When orthorhombic AgGaSeS (I212121, #24) is calculated with DFT-LDA, the maximum zone-centre vibrational frequency of the computational cell is 342.6 cm^-1.